| crystal | space group | case | method | remark | result |
|---|---|---|---|---|---|
| U2BiN2(101) | I4/mmm | film thickness 3.7 Å | LDA | doubtful: it includes the strain energy of another functional's geometry | surface energy γ 1.48 J m⁻² |
| HfZr2MoC4 | P-1 | C-site Ge (next to 2 Hf, 1 Mo and 3 Zr), 1 out of 16 | PBEsol | - | mean density of states in a window of roughly ±0.4 eV centred on EF 0.347 states/eV per atom |
| CoAuCu4Sn6(100) | C2/m | film thickness 12.5 Å | HSE12 | - | mean density of states in a window of roughly ±0.2 eV centred on EF 0.363 states/eV per atom |
| InAlSe2(11-20) | R3m | film thickness 9.3 Å | HSE06 | - | theoretical smallest valence-to-conduction band gap at the same k-point 1.216 eV |
| Ti2WSi2(100) | P4/mbm | film thickness 9.7 Å | PBEsol | - | surface energy γ 2.84 J m⁻² |
| HfSeTe | Pm | Se-site P (site 2 of 4), 1 out of 8 | rVV10 | - | mean density of states in a window of roughly ±0.4 eV centred on EF 0.233 states/eV per atom |
| Nb2PtGa3(10-10) | P63/mmc | film thickness 4.5 Å | PBEsol | - | WF 4.24 eV |
| TiAu4Zn3 | P4/mmm | - | optB88-vdW | - | mean density of states in a window of roughly ±0.4 eV centred on EF 0.496 states/eV per atom |
| Pt12Te15I | R3m | - | HSE06 | - | mean density of states in a window of roughly ±0.4 eV centred on EF 0.280 states/eV per atom |
| Cu4Rh2Ti5Al | I4mm | - | PBEsol | doubtful: the cell and its end members may not have kept one structure | formation energy referenced to the P4/mmm phases of Cu2RhAl3 and Cu2RhTi3 -31.59 meV atom⁻¹ |
| La2AuGe | P4/mmm | - | HSE06 | - | theoretical electronic band gap 0.00 eV |
| β-Be3N2(10-10) | - | film thickness 4.9 Å | N12-SX | - | ionization potential (IP) 5.59 eV |